Computed values

Crystal  Space group  Functional  K_0 [GPa]
RbScSe₂  R3̄m, #166  PET-OMAD-S (machine-learned potential)  42
Ta₃GaC₂  P6₃/mmc, #194  PET-OMAD-S (machine-learned potential)  213
Cs₂Li₂TiTe₄  C222, #21  MACE-MPA-0 (machine-learned potential)  15
Nb4Ir  I4/m  PBEsol  220